r²SCAN gives tetragonal Sr2Mg4AlSn3 [P-4m2, no. 115] a ρλ product along the least favorable axis of 338 ×10⁻¹⁶ Ω m².
r²SCAN gives tetragonal Y5Rh4Pd [P4/mmm, no. 123] a ρλ product along the least favorable axis of 19.0 ×10⁻¹⁶ Ω m².
r²SCAN predicts that orthorhombic YGeSb [Cmcm, no. 63] has a ρλ product along the least favorable axis of 74.3 ×10⁻¹⁶ Ω m².
r²SCAN gives monoclinic La3Co2Ga4 [C2/m, no. 12] a ρλ product along the least favorable axis of 37.1 ×10⁻¹⁶ Ω m².
r²SCAN gives La2FeCoSi2 [P-4m2] a ρλ product along the least favorable axis of 32.9 ×10⁻¹⁶ Ω m² and a degree of spin polarization of the current of -4 %.
r²SCAN gives hexagonal Y3Ir2In4 [P-6, no. 174] a ρλ product along the least favorable axis of 38.6 ×10⁻¹⁶ Ω m².
r²SCAN gives tetragonal MgZr2Mn [P4/mmm, no. 123] a ρλ product along the least favorable axis of 19.5 ×10⁻¹⁶ Ω m² and a degree of spin polarization of the current of 30 %.
r²SCAN predicts that monoclinic TiNi6Zn3 [P21/m, no. 11] has a ρλ product along the least favorable axis of 31.2 ×10⁻¹⁶ Ω m².
r²SCAN gives rhombohedral CaNiCu2 [R-3m, no. 166] a ρλ product along the least favorable axis of 22.0 ×10⁻¹⁶ Ω m².
r²SCAN predicts that tetragonal MnFe3Al4 [P4/mmm, no. 123] has a ρλ product along the least favorable axis of 25.5 ×10⁻¹⁶ Ω m² and a degree of spin polarization of the current of -7 %.
r²SCAN+rVV10 predicts that monoclinic SrRhPdBi2 [P21/m, no. 11] has a ρλ product along the least favorable axis of 31.7 ×10⁻¹⁶ Ω m².
r²SCAN gives TiVB4 [Immm] a ρλ product along the least favorable axis of 11.3 ×10⁻¹⁶ Ω m².
r²SCAN gives monoclinic La6Ru2Zn [C2/m, no. 12] a ρλ product along the least favorable axis of 40.6 ×10⁻¹⁶ Ω m².
r²SCAN predicts that tetragonal HfVSn4 [I4/mcm, no. 140] has a ρλ product along the least favorable axis of 25.0 ×10⁻¹⁶ Ω m² and a degree of spin polarization of the current of -35 %.
r²SCAN gives tetragonal RhZnGa4 [I4/mcm, no. 140] a ρλ product along the least favorable axis of 13.8 ×10⁻¹⁶ Ω m².
r²SCAN gives ZrCu2Zn9 [P6/mmm] a ρλ product along the least favorable axis of 19.4 ×10⁻¹⁶ Ω m².
r²SCAN predicts that orthorhombic Ti6MnCo5 [Immm, no. 71] has a ρλ product along the least favorable axis of 18.8 ×10⁻¹⁶ Ω m² and a degree of spin polarization of the current of 27 %.
r²SCAN predicts that tetragonal Ba2Au4Ga3Sb [P-4m2, no. 115] has a ρλ product along the least favorable axis of 50.1 ×10⁻¹⁶ Ω m².
r²SCAN gives LuRuB4 [Pbam] a ρλ product along the least favorable axis of 33.1 ×10⁻¹⁶ Ω m².
r²SCAN gives tetragonal BaRhIrGa2 [I-4m2, no. 119] a ρλ product along the least favorable axis of 43.9 ×10⁻¹⁶ Ω m².
r²SCAN predicts that orthorhombic TaNb2Ir [Ama2, no. 40] has a ρλ product along the least favorable axis of 16.2 ×10⁻¹⁶ Ω m².
r²SCAN predicts that tetragonal ScPd2In7 [I4/mmm, no. 139] has a ρλ product along the least favorable axis of 27.0 ×10⁻¹⁶ Ω m².
r²SCAN predicts that tetragonal ScPt9Al2 [P4/mmm, no. 123] has a ρλ product along the least favorable axis of 17.9 ×10⁻¹⁶ Ω m².
r²SCAN gives orthorhombic Ag3Au2Zn3 [Pmmm, no. 47] a ρλ product along the least favorable axis of 9.66 ×10⁻¹⁶ Ω m².
r²SCAN gives tetragonal MnNi5Te [P4/mmm, no. 123] a ρλ product along the least favorable axis of 18.5 ×10⁻¹⁶ Ω m² and a degree of spin polarization of the current of 68 %.
r²SCAN+rVV10 gives rhombohedral TaSb3S8 [R-3m, no. 166] a ρλ product along the least favorable axis of 377 ×10⁻¹⁶ Ω m².
r²SCAN gives orthorhombic V12FeSi3 [Pmmm, no. 47] a ρλ product along the least favorable axis of 18.6 ×10⁻¹⁶ Ω m² and a degree of spin polarization of the current of -18 %.
r²SCAN predicts that tetragonal CaAlSn2 [I4/mmm, no. 139] has a ρλ product along the least favorable axis of 119 ×10⁻¹⁶ Ω m².
r²SCAN predicts that tetragonal Mn2RuIr9 [P4/mmm, no. 123] has a ρλ product along the least favorable axis of 19.0 ×10⁻¹⁶ Ω m².
r²SCAN predicts that orthorhombic Sc3RuGaAl2Ge2 [Amm2, no. 38] has a ρλ product along the least favorable axis of 58.4 ×10⁻¹⁶ Ω m².
r²SCAN gives orthorhombic Ba2SrPd2 [Immm, no. 71] a ρλ product along the least favorable axis of 46.5 ×10⁻¹⁶ Ω m².
r²SCAN+rVV10 predicts that orthorhombic Sc4ZrSb5 [Immm, no. 71] has a ρλ product along the least favorable axis of 52.6 ×10⁻¹⁶ Ω m².